When ordered SnS1.5Se0.5 [C2/m] is calculated with optPBE-vdW, the formation enthalpy is -0.5 eV per atom.
When Ca2CN2BrI [Cm] is calculated with HSE06, the computed band gap Eg is 4.9 eV.
When Al4InAs2Sb3 [Cm] (+2% uniaxial deformation along [010]) is calculated with PBEsol, the frequency of the lowest Γ-point optical mode (negative values denote imaginary frequencies) is 41.46 cm-1.
When MgPd2Cu [P4/mmm] is calculated with PET-OMAD-S (machine-learned potential) (remark: doubtful: it relaxed to a cell whose proportions differ from the given one's by over 8%), the frequency of the lowest Γ-point optical mode (negative values denote imaginary frequencies) is 114.2 cm-1.
We ran HSE06 on TaVIr2 [I-4m2] and found that its density of states N(E) averaged over approximately EF ± 0.2 eV is 0.534 states/eV per atom, its avg. Fermi velocity vF is 4.257 10⁵ m/s, its modulus of rigidity (Hill average) is 84.46 GPa, its VRH Young's modulus is 232.1 GPa, its stiffness matrix element C11 is 390.2 GPa and its stiffness matrix element C12 is 333.8 GPa.
We ran MACE-MPA-0 (machine-learned potential) on ordered Zr0.75Hf0.25Zn [P4/mmm] and found that its volume per atom is 18 A^3/atom.
We ran r²SCAN on wolframite-type indium vanadate [P2/c] (+1.5% (100) biaxial strain) and found that its energy relative to the unstrained structure is 3.884 meV atom⁻¹ and its direction-averaged in-plane stress σip (positive for tension) is 3.742 GPa.
We ran vdW-DF3-opt2 on SrMgO2 [P4/nmm] (remark: doubtful) and found that its hole effective mass (harmonic mean over directions) is 1.466 m₀.